Crystal, Space group, Case, Theory, Result
Li2MgSi, F-43m, -, HSE06, calculated widest gap near the Fermi level 0.447 eV; calculated gap between filled and empty levels 0.447 eV
Ni2Ti, "P63/mmc, hexagonal", "cobalt substitutional on nickel (Co(Ni)) (site 1 of 2), 1 out of 24", HSE06, density of states within about 0.4 eV of the Fermi level 0.772 states/eV per atom